According to rev-vdW-DF2, the reaction IrCp(CO)2* + O* → Ir(CO)2* + cyclo[CH(O)CHCHCHCH]* on Ir(100) (remark: a much lower path may exist) has an Ir-C separation at the saddle point for the dissociating bond of 2.74 Å, a C-O bond length in the transition state (forming bond) of 2.03 Å, an absolute value of the transition-state imaginary frequency, frozen slab of 244 1/cm, a q_Bader(ads) at the TS of -0.77 e and a ZPE correction to Ea,fwd of -0.04 eV.